Calculated properties

Mo(110) (clean), band of the bend of CH bonded to two C and two Mo (mixed with the C-C stretch of CH bonded to two C and Mo; the highest in wavenumber of 7 such; one mode per cell) at the reacting site before the step C5H5* → C5H4* + H* (earlier: Cp is adsorbed alone), 1.1 nm² supercell by r2SCAN+rVV10 => relative contribution of the named vibration to the band 64 %
fragmentation of adsorbed CH3NCH into CH3N and CH adspecies on Al-terminated Ni2Al3(10-11) by rev-vdW-DF2 (remark: not checked against measurements) => ΔE of reaction with adsorbates at infinite separation -1.11 eV